r2SCAN + T-matrix and Boltzmann transport predicts that a Pt substitutional on Zn (Pt_Zn) in rhombohedral ZnInGaO4 (#160) (ordered structure, charge state +2, 2 unpaired electrons, free-carrier scattering neglected, defect concentration 1 × 10²⁰ cm⁻³) (remark: this method missed its lab check on dopants that give free carriers; the defect's scattering is probably a little low; leaves out scattering by the defect's spin or reorientation; the real, disordered material conducts heat much less well) has a mode-averaged phonon-defect scattering rate at ν = 0.5 THz of 0.38 ns⁻¹ and a mode-averaged phonon-defect scattering rate at ν = 1 THz of 58 ns⁻¹.